DFT results

Crystal	Symmetry	Case	Functional	Remark	Result
BiBr6Cs2Li	Fm-3m	-	DFT-PBEsol	without LO-TO splitting	maximum zone-center phonon frequency (no LO-TO splitting) 205 1/cm
Sb2Se2Te	R-3m	+2% biaxial strain in the (0001) plane, other dimensions held	DFT (LDA)	-	E_strain 8.177 meV/atom; mean biaxial stress (tension positive) 2.284 GPa
PbSi5C6	P31m	-	DFT-r2SCAN	-	average volume per atom 11 Å^3/atom
VFeP2S6	C2	-	DFT (LDA)	-	magnetization M 0.1 μ_B/atom
MnFe	P4/mmm	-4.5% biaxial strain in the (100) plane, other dimensions held	DFT (LDA)	doubtful	DOS near EF (about ±0.2 eV) 1.286 states/eV per atom; mean magnitude of the group velocity on the Fermi surface 3.677 10⁵ m/s; E_strain 119.6 meV/atom; mean biaxial stress (tension positive) -47.61 GPa
Cu4In3AlO8	P2/m	at 2 GPa	WC	-	average electron effective mass 0.48 m_0
KLaO6Zr2	Pmm2	-	SevenNet-l3i5 (machine-learned potential)	-	average volume per atom 15 Å^3/atom
O6PbSnSrZr	I-4	-	DFT-PBEsol	-	density 7.332 g/cm³; mean NN distance 2.174 Å; cell length a 5.733 Å; lattice constant c 8.278 Å; average nearest-neighbor distance at the 6-coordinate Sn site 2.063 Å
Ga2SSe	-	isolated sheet, +3% biaxial strain in its plane	DFT-r2SCAN	-	calculated smallest direct gap 1.955 eV
PbZnTe2	P-4m2	-	PBEsol+U	doubtful: the cell is unstable against strain in DFT	second-order elastic constant C11 46.77 GPa; second-order elastic constant C12 21.35 GPa; second-order elastic constant C13 34.37 GPa; second-order elastic constant C33 62.18 GPa; second-order elastic constant C44 -17.65 GPa
Ca2In2O5	Ima2	-	DFT-PBEsol	-	average volume per atom 14 Å^3/atom
HfO2	Pca21	-	DFT-PBEsol	-	relative total energy (P42/nmc phase taken as zero) -25.02 meV/atom